Simulation summary

[r2SCAN] Mg2InNbO6 (R3): one-dimensional √⟨u²⟩ for In at 0 K = 3.3 pm, one-dimensional √⟨u²⟩ for In at 300 K = 6.3 pm
[r2SCAN] kyawthuite (bismuth antimonate): one-dimensional √⟨u²⟩ for O at 0 K = 5.6 pm, one-dimensional √⟨u²⟩ for O at 300 K = 8.3 pm, one-dimensional √⟨u²⟩ for Sb at 0 K = 2.8 pm, one-dimensional √⟨u²⟩ for Sb at 300 K = 5.5 pm, one-dimensional √⟨u²⟩ for Bi at 0 K = 3.1 pm, one-dimensional √⟨u²⟩ for Bi at 300 K = 7.8 pm
[r2SCAN] forsterite (dimagnesium silicate) (Pnma): one-dimensional √⟨u²⟩ for O at 0 K = 5.2 pm, one-dimensional √⟨u²⟩ for O at 300 K = 7.0 pm, one-dimensional √⟨u²⟩ for Mg at 0 K = 5.0 pm, one-dimensional √⟨u²⟩ for Mg at 300 K = 7.1 pm, one-dimensional √⟨u²⟩ for Si at 0 K = 4.0 pm, one-dimensional √⟨u²⟩ for Si at 300 K = 5.8 pm
[r2SCAN] stannite CZGS (I-42m): one-dimensional √⟨u²⟩ for Ge at 0 K = 4.0 pm, one-dimensional √⟨u²⟩ for Ge at 300 K = 8.2 pm
[r2SCAN] HgP2 (Pna2_1): one-dimensional √⟨u²⟩ for P at 0 K = 4.9 pm, one-dimensional √⟨u²⟩ for P at 300 K = 9.2 pm, one-dimensional √⟨u²⟩ for Hg at 0 K = 4.1 pm, one-dimensional √⟨u²⟩ for Hg at 300 K = 13.0 pm
[r2SCAN] GaAl3As4 (P-43m): one-dimensional √⟨u²⟩ for Al at 0 K = 5.1 pm, one-dimensional √⟨u²⟩ for Al at 300 K = 8.9 pm, one-dimensional √⟨u²⟩ for Ga at 0 K = 4.3 pm, one-dimensional √⟨u²⟩ for Ga at 300 K = 9.0 pm, one-dimensional √⟨u²⟩ for As at 0 K = 4.0 pm, one-dimensional √⟨u²⟩ for As at 300 K = 8.3 pm
[r2SCAN] chalcopyrite magnesium silicon arsenide (I-42d): one-dimensional √⟨u²⟩ for Mg at 0 K = 6.1 pm, one-dimensional √⟨u²⟩ for Mg at 300 K = 11.4 pm, one-dimensional √⟨u²⟩ for Si at 0 K = 4.9 pm, one-dimensional √⟨u²⟩ for Si at 300 K = 8.9 pm, one-dimensional √⟨u²⟩ for As at 0 K = 4.3 pm, one-dimensional √⟨u²⟩ for As at 300 K = 9.4 pm
[r2SCAN] InAlN2 (Pmc2_1): one-dimensional √⟨u²⟩ for N at 0 K = 5.0 pm, one-dimensional √⟨u²⟩ for N at 300 K = 6.6 pm, one-dimensional √⟨u²⟩ for Al at 0 K = 4.3 pm, one-dimensional √⟨u²⟩ for Al at 300 K = 6.0 pm, one-dimensional √⟨u²⟩ for In at 0 K = 3.3 pm, one-dimensional √⟨u²⟩ for In at 300 K = 6.4 pm
[r2SCAN] BaAg2SnS4 (I222): one-dimensional √⟨u²⟩ for S at 0 K = 5.7 pm, one-dimensional √⟨u²⟩ for S at 300 K = 11.9 pm, one-dimensional √⟨u²⟩ for Ag at 0 K = 5.4 pm, one-dimensional √⟨u²⟩ for Ag at 300 K = 16.6 pm, one-dimensional √⟨u²⟩ for Sn at 0 K = 4.0 pm, one-dimensional √⟨u²⟩ for Sn at 300 K = 10.5 pm
[r2SCAN] strontium monoaluminate (SrAl2O4) (P2_1): one-dimensional √⟨u²⟩ for O at 0 K = 5.9 pm, one-dimensional √⟨u²⟩ for O at 300 K = 9.5 pm, one-dimensional √⟨u²⟩ for Al at 0 K = 4.3 pm, one-dimensional √⟨u²⟩ for Al at 300 K = 7.1 pm, one-dimensional √⟨u²⟩ for Sr at 0 K = 4.2 pm, one-dimensional √⟨u²⟩ for Sr at 300 K = 8.9 pm
[r2SCAN] AgMg2InTe4 (I-42m): one-dimensional √⟨u²⟩ for Mg at 0 K = 6.4 pm, one-dimensional √⟨u²⟩ for Mg at 300 K = 14.3 pm, one-dimensional √⟨u²⟩ for Ag at 0 K = 5.4 pm, one-dimensional √⟨u²⟩ for Ag at 300 K = 17.7 pm, one-dimensional √⟨u²⟩ for In at 0 K = 4.4 pm, one-dimensional √⟨u²⟩ for In at 300 K = 13.1 pm
[r2SCAN] wurtz-stannite Ag2CdSnS4: one-dimensional √⟨u²⟩ for S at 0 K = 5.6 pm, one-dimensional √⟨u²⟩ for S at 300 K = 13.9 pm, one-dimensional √⟨u²⟩ for Ag at 0 K = 5.8 pm, one-dimensional √⟨u²⟩ for Ag at 300 K = 19.6 pm, one-dimensional √⟨u²⟩ for Cd at 0 K = 4.9 pm, one-dimensional √⟨u²⟩ for Cd at 300 K = 15.1 pm